DFT results

| Crystal | Space group | Case | Functional | Theoretical largest E_g near the Fermi energy [eV] | Theoretical HOMO-LUMO gap [eV] |
|---|---|---|---|---|---|
| rhombohedral HfZnO₃ | R32 | - | HSE06@PBE | 5.273 | 5.273 |
| CuAu-ordered In₀.₅Al₀.₅As | P4̄m2 | neutral vacancy on the aluminum sublattice (V_Al), 32-atom simulation cell, -2.4% equibiaxial strain parallel to (001) | GGA-PBEsol | 0.506 | 0.000 |
| trigonal WMoSeTe₃ | P3m1 | neutral vacancy on the tellurium sublattice (V_Te) (site 2 of 3), supercell of 24 atoms | HSE06@PBE | 0.657 | 0.657 |
| orthorhombic Al₂GaBNP₃ | Amm2 | silicon incorporated on the nitrogen sublattice (Si_N), 1 of 4 replaced | r²SCAN | 0.202 | 0.000 |